DFT results

Task: estimate the DFT (LDA) result for tetragonal Co3Ru3TaW (P4mm).
Answer: volume per atom 12.5 Å^3/atom

Task: estimate the DFT-PBEsol result for Y2RuSi (P4/mmm).
Answer: volume per atom 20.0 Å^3/atom